First-principles data

monoclinic AlAsGa2In2P4 [Cm] by DFT (PBEsol) => mean atomic volume 23 Å³/atom